Calculated properties

Crystal & Space group & System & Method & Remark & ⁹¹Zr anisotropic hyperfine coupling constant b (A∥ = a + 2b) [MHz] \\
\hline
monoclinic ZrO2 & P21/c & Cl on O's site, charge +2, spin 1/2, on the O site with 3 Zr at a mean 2.09 Å, about C1 symmetry, nucleus: Zr with 6 O at 2.03 to 2.20 Å and 1 Cl at 2.48 Å, 4.2 Å from the atom with the most spin & r2SCAN on HSE06 geometries & this charge is never the stable one; the isotropic part lacks core polarization; in a test radical the isotropic part was over 25% off the all-electron value & -0.18 \\